Q: What does RPBE on rescaled r²SCAN geometries give for the In_Cu–Pd_Cu defect pair in copper (space group Fm-3m, no. 225) (supercell with 108 lattice sites) (remark: the same calculation in r2SCAN missed its lab check on indium's pairs in Cu and Ag)?
A: The binding energy of the lowest-energy configuration found (positive = attractive) is 0.101 eV.

Task: estimate the rev-vdW-DF2 on r²SCAN+rVV10 geometries result for Ir adatom on free-standing graphene with a divacancy (remark: the same calculation in r2SCAN+rVV10 missed its lab check).
Answer: E_sheet + E_free atom − E_sheet+atom at the most stable site 8.36 eV, transition-state energy for penetration relative to the free atom -7.59 eV, lowest-energy-site energy with respect to an adatom on the pristine monolayer -6.86 eV and relative energy of the pass-through transition state (zero: adatom on pristine sheet) -6.09 eV